We ran r²SCAN on the (103) surface of CaRh2Ge2 (I4/mmm) and found that its surface formation energy is 1.22 J/m².